formula; symmetry; case; theory; remark; result; expt.
CrWO4; Cmmm; temperature: 300; Boltzmann equation in r2SCAN+U; without scattering by spins; "r2SCAN+U direction-averaged lattice thermal conductivity κ_L at 300 K 40.5 W m-1 K-1; r2SCAN+U BTE phonon thermal conductivity κ_ph in the direction of poorest heat conduction at 300 K 28.19 W m-1 K-1; lattice thermal conductivity anisotropy κ_max/κ_min at 300 K (r2SCAN+U, BTE) 2.25"; -
Cu4WO5; I-4; -; r2SCAN+U; -; calculated energy band gap 0.92 eV; -
FeOF; Pmn21; -; r2SCAN+U; -; "largest atomic magnetic moment 3.86 μ_B; magnetization 0.00 T; E(lowest non-FM order) − E(FM) -227 meV per magnetic atom"; FeOF (P42/mnm): ordered moment = 4.8 μB (for Fe, 4.2 K)
NiGa2; Fm-3m; (2 1 0) face, spin polarization neglected; DFT-PBEsol; -; workfunction 4.30 eV; -
TiTaN2; P63/mmc; -; r2SCAN+rVV10; -; "modulus of rigidity 193 GPa; Young's modulus (Y) 483 GPa"; -
Gd2O2Te; I4/mmm; temperature: 300; Boltzmann equation in r2SCAN; -; "average relative linewidth ⟨Γ/ω⟩ at 300 K from the r2SCAN phonon Boltzmann equation 2.13 %; fraction of the phonon thermal conductivity carried by interband tunneling at 300 K (r2SCAN BTE) 2.92 %"; -
Sc4Mg4O3; F-43m; -; r2SCAN+rVV10; the magnetic order is undecided; net spin moment 0.21 μ_B/atom; -
defect chalcopyrite HgAl2Te4; -; -; r2SCAN+rVV10; -; net spin moment 0.00 μ_B/atom; -
AlHf5N8; F-43m; -; DFT (r2SCAN); the magnetic order is undecided; "largest atomic magnetic moment 0.12 μ_B; magnetization 0.06 T; magnitude of the spin polarization at the Fermi level 86 %; E(lowest non-FM order) − E(FM) 3 meV per magnetic atom"; -
NaSn2S4; R-3m; -; DFT (r2SCAN); -; bulk modulus B_0 29 GPa; -
MgCd2As2; I41/acd; -; r2SCAN+rVV10; -; "D_calc 5.36 g/cm³; energy above the convex hull of competing phases 3 meV atom⁻¹; cohesive energy (E_coh) 2.48 eV atom⁻¹"; -
Nb2IrAl3; P63/mmc; (11-20) face; DFT-PBEsol; -; surface formation energy 2.21 J/m2; -